Crystal & Method & ²E level [eV] & Stokes shift of ⁴T2 [eV] & Emission energy [eV] \\
\hline
K$_{2}$SiF$_{6}$:Mn4+ (P = 8 GPa) & embedded-cluster CASCI(3,5) on r²SCAN orbitals & 1.791 & 0.366 & 1.791 \\
Cr³⁺-activated Rb$_{2}$KAlF$_{6}$ under 6 GPa & VASP and PySCF (embedded CASSCF) & 2.444 & 0.275 & 1.774 \\